Calculated properties

Q: What does DFT (r2SCAN) give for Li5O5Ta (C2/c, #15)?
A: The F_vib(50 K) is 73 meV per atom, the F_vib(100 K) is 73 meV per atom, the F_vib(200 K) is 66 meV per atom, the F_vib(298 K) is 53 meV per atom, the F_vib(600 K) is -22 meV per atom and the F_vib(1000 K) is -177 meV per atom.

Q: What does DFT (r2SCAN) give for Al2F2O4Si (Pnma, #62)?
A: The F_vib(50 K) is 93 meV per atom, the F_vib(100 K) is 92 meV per atom, the F_vib(200 K) is 89 meV per atom, the F_vib(298 K) is 79 meV per atom, the F_vib(600 K) is 20 meV per atom and the F_vib(1000 K) is -110 meV per atom.

Q: What does DFT (r2SCAN) give for L21 GaHfNi2?
A: The F_vib(50 K) is 26 meV per atom, the F_vib(100 K) is 22 meV per atom, the F_vib(200 K) is 0.0 meV per atom, the F_vib(298 K) is -32 meV per atom, the F_vib(600 K) is -176 meV per atom and the F_vib(1000 K) is -426 meV per atom.

Q: What does r2SCAN+rVV10 give for C6N6O3 (P63/m, #176)?
A: The F_vib(50 K) is 132 meV per atom, the F_vib(100 K) is 130 meV per atom, the F_vib(200 K) is 121 meV per atom, the F_vib(298 K) is 107 meV per atom, the F_vib(600 K) is 38 meV per atom and the F_vib(1000 K) is -99 meV per atom.

Task: estimate the DFT (r2SCAN) result for BC4KN4 (I41/a, #88).
Answer: F_vib(50 K) 110 meV per atom, F_vib(100 K) 107 meV per atom, F_vib(200 K) 94 meV per atom, F_vib(298 K) 73 meV per atom, F_vib(600 K) -21 meV per atom and F_vib(1000 K) -195 meV per atom

Q: What does r2SCAN+U give for FeO4P (Pna21, #33)?
A: The F_vib(50 K) is 90 meV per atom, the F_vib(100 K) is 87 meV per atom, the F_vib(200 K) is 77 meV per atom, the F_vib(298 K) is 61 meV per atom, the F_vib(600 K) is -21 meV per atom and the F_vib(1000 K) is -180 meV per atom.

Q: What does DFT (r2SCAN) give for BaSc3(BO3)4 (R32)?
A: The F_vib(50 K) is 91 meV per atom, the F_vib(100 K) is 89 meV per atom, the F_vib(200 K) is 82 meV per atom, the F_vib(298 K) is 68 meV per atom, the F_vib(600 K) is -8 meV per atom and the F_vib(1000 K) is -159 meV per atom.

Task: estimate the DFT (r2SCAN) result for Ni2W(CN)8 (I4/mcm).
Answer: F_vib(50 K) 113 meV per atom, F_vib(100 K) 112 meV per atom, F_vib(200 K) 104 meV per atom, F_vib(298 K) 89 meV per atom, F_vib(600 K) 14 meV per atom and F_vib(1000 K) -135 meV per atom

Task: estimate the DFT (r2SCAN) result for N8ScZr6 (Fm-3m, #225).
Answer: F_vib(50 K) 66 meV per atom, F_vib(100 K) 65 meV per atom, F_vib(200 K) 58 meV per atom, F_vib(298 K) 43 meV per atom, F_vib(600 K) -38 meV per atom and F_vib(1000 K) -201 meV per atom

Q: What does DFT (r2SCAN) give for Ba4Ir3O12Ta (R-3m, #166)?
A: The F_vib(50 K) is 58 meV per atom, the F_vib(100 K) is 55 meV per atom, the F_vib(200 K) is 43 meV per atom, the F_vib(298 K) is 22 meV per atom, the F_vib(600 K) is -79 meV per atom and the F_vib(1000 K) is -269 meV per atom.

Task: estimate the r2SCAN+U result for Mg4FeO5 (P-1).
Answer: F_vib(50 K) 70 meV per atom, F_vib(100 K) 69 meV per atom, F_vib(200 K) 64 meV per atom, F_vib(298 K) 52 meV per atom, F_vib(600 K) -20 meV per atom and F_vib(1000 K) -172 meV per atom

Q: What does r2SCAN+U give for F8Mn3Zn (C222, #21)?
A: The F_vib(50 K) is 45 meV per atom, the F_vib(100 K) is 43 meV per atom, the F_vib(200 K) is 29 meV per atom, the F_vib(298 K) is 7 meV per atom, the F_vib(600 K) is -103 meV per atom and the F_vib(1000 K) is -307 meV per atom.

Q: What does DFT (r2SCAN) give for AuSmSn (P63mc, #186)?
A: The F_vib(50 K) is 18 meV per atom, the F_vib(100 K) is 10 meV per atom, the F_vib(200 K) is -19 meV per atom, the F_vib(298 K) is -60 meV per atom, the F_vib(600 K) is -231 meV per atom and the F_vib(1000 K) is -517 meV per atom.

Task: estimate the r2SCAN+rVV10 result for elpasolite Cl6Cs2ErNa.
Answer: F_vib(50 K) 22 meV per atom, F_vib(100 K) 14 meV per atom, F_vib(200 K) -15 meV per atom, F_vib(298 K) -55 meV per atom, F_vib(600 K) -221 meV per atom and F_vib(1000 K) -501 meV per atom

Q: What does r2SCAN+U+rVV10 give for As2F12Mn (P-1, #2)?
A: The F_vib(50 K) is 63 meV per atom, the F_vib(100 K) is 61 meV per atom, the F_vib(200 K) is 49 meV per atom, the F_vib(298 K) is 29 meV per atom, the F_vib(600 K) is -67 meV per atom and the F_vib(1000 K) is -249 meV per atom.

Q: What does r2SCAN+U give for CaLaNiFeO6 (Pc)?
A: The F_vib(50 K) is 58 meV per atom, the F_vib(100 K) is 57 meV per atom, the F_vib(200 K) is 48 meV per atom, the F_vib(298 K) is 31 meV per atom, the F_vib(600 K) is -60 meV per atom and the F_vib(1000 K) is -236 meV per atom.

Task: estimate the DFT (r2SCAN) result for ordered ZnSiSb0.5As1.5 (C2, #5).
Answer: F_vib(50 K) 37 meV per atom, F_vib(100 K) 34 meV per atom, F_vib(200 K) 16 meV per atom, F_vib(298 K) -11 meV per atom, F_vib(600 K) -137 meV per atom and F_vib(1000 K) -362 meV per atom

Q: What does r2SCAN+rVV10 give for KEu2I5 (P21/c)?
A: The F_vib(50 K) is 11 meV per atom, the F_vib(100 K) is 1 meV per atom, the F_vib(200 K) is -36 meV per atom, the F_vib(298 K) is -85 meV per atom, the F_vib(600 K) is -281 meV per atom and the F_vib(1000 K) is -601 meV per atom.

Task: estimate the DFT (r2SCAN) result for BiF6Na (R-3, #148).
Answer: F_vib(50 K) 46 meV per atom, F_vib(100 K) 42 meV per atom, F_vib(200 K) 24 meV per atom, F_vib(298 K) -2 meV per atom, F_vib(600 K) -123 meV per atom and F_vib(1000 K) -341 meV per atom

Task: estimate the DFT (r2SCAN) result for AgCu2F8Pd (C2/m, #12).
Answer: F_vib(50 K) 43 meV per atom, F_vib(100 K) 40 meV per atom, F_vib(200 K) 25 meV per atom, F_vib(298 K) 0.0 meV per atom, F_vib(600 K) -116 meV per atom and F_vib(1000 K) -328 meV per atom

Q: What does DFT (r2SCAN) give for CuGeSe7Y3 (P63, #173)?
A: The F_vib(50 K) is 26 meV per atom, the F_vib(100 K) is 21 meV per atom, the F_vib(200 K) is -1 meV per atom, the F_vib(298 K) is -35 meV per atom, the F_vib(600 K) is -181 meV per atom and the F_vib(1000 K) is -435 meV per atom.

Task: estimate the r2SCAN+U result for Ba2FeO5Sc (P21/m, #11).
Answer: F_vib(50 K) 53 meV per atom, F_vib(100 K) 50 meV per atom, F_vib(200 K) 37 meV per atom, F_vib(298 K) 15 meV per atom, F_vib(600 K) -90 meV per atom and F_vib(1000 K) -287 meV per atom

Q: What does DFT (r2SCAN) give for milotaite (PdSbSe)?
A: The F_vib(50 K) is 24 meV per atom, the F_vib(100 K) is 20 meV per atom, the F_vib(200 K) is -3 meV per atom, the F_vib(298 K) is -37 meV per atom, the F_vib(600 K) is -185 meV per atom and the F_vib(1000 K) is -442 meV per atom.

Task: estimate the DFT (r2SCAN) result for Ba2Mn2OSe2F2 (I4/mmm).
Answer: F_vib(50 K) 30 meV per atom, F_vib(100 K) 26 meV per atom, F_vib(200 K) 6 meV per atom, F_vib(298 K) -25 meV per atom, F_vib(600 K) -162 meV per atom and F_vib(1000 K) -404 meV per atom

Task: estimate the DFT (r2SCAN) result for half-Heusler CoHfSb.
Answer: F_vib(50 K) 32 meV per atom, F_vib(100 K) 29 meV per atom, F_vib(200 K) 12 meV per atom, F_vib(298 K) -16 meV per atom, F_vib(600 K) -145 meV per atom and F_vib(1000 K) -376 meV per atom

Q: What does r2SCAN+rVV10 give for Cl6RbTa (C2/c, #15)?
A: The F_vib(50 K) is 29 meV per atom, the F_vib(100 K) is 23 meV per atom, the F_vib(200 K) is -1 meV per atom, the F_vib(298 K) is -36 meV per atom, the F_vib(600 K) is -186 meV per atom and the F_vib(1000 K) is -443 meV per atom.

Q: What does DFT (r2SCAN) give for Pr2SiO4(CN2) (P-1)?
A: The F_vib(50 K) is 88 meV per atom, the F_vib(100 K) is 86 meV per atom, the F_vib(200 K) is 77 meV per atom, the F_vib(298 K) is 61 meV per atom, the F_vib(600 K) is -21 meV per atom and the F_vib(1000 K) is -182 meV per atom.

Q: What does DFT (r2SCAN) give for PdIn6Ga2O8 (Fm-3m)?
A: The F_vib(50 K) is 53 meV per atom, the F_vib(100 K) is 50 meV per atom, the F_vib(200 K) is 38 meV per atom, the F_vib(298 K) is 17 meV per atom, the F_vib(600 K) is -85 meV per atom and the F_vib(1000 K) is -278 meV per atom.

Q: What does r2SCAN+rVV10 give for Ga2Te4Zn (I-42m, #121)?
A: The F_vib(50 K) is 23 meV per atom, the F_vib(100 K) is 16 meV per atom, the F_vib(200 K) is -10 meV per atom, the F_vib(298 K) is -47 meV per atom, the F_vib(600 K) is -205 meV per atom and the F_vib(1000 K) is -475 meV per atom.

Task: estimate the DFT (r2SCAN) result for Bi2FeHf2Pt (I-42d, #122).
Answer: F_vib(50 K) 25 meV per atom, F_vib(100 K) 20 meV per atom, F_vib(200 K) -4 meV per atom, F_vib(298 K) -38 meV per atom, F_vib(600 K) -187 meV per atom and F_vib(1000 K) -445 meV per atom

Task: estimate the r2SCAN+U result for beta-LiO5PV.
Answer: F_vib(50 K) 89 meV per atom, F_vib(100 K) 88 meV per atom, F_vib(200 K) 82 meV per atom, F_vib(298 K) 70 meV per atom, F_vib(600 K) 1 meV per atom and F_vib(1000 K) -143 meV per atom

Q: What does DFT (r2SCAN) give for Mn3Pt (P-4m2)?
A: The F_vib(50 K) is 30 meV per atom, the F_vib(100 K) is 27 meV per atom, the F_vib(200 K) is 9 meV per atom, the F_vib(298 K) is -21 meV per atom, the F_vib(600 K) is -154 meV per atom and the F_vib(1000 K) is -389 meV per atom.